formula & system & method & remark & E$_{ads}$ of the molecule (negative = bound) [eV] \\
\hline
TiN(111) with F adsorbed at full coverage in the would-be N positions of the next layer & tricarbonyl(2,3-dimethylbutadiene)ruthenium adsorbed, 0.93 nm² cell & r2SCAN+rVV10 & not checked against measurements & -0.59 \\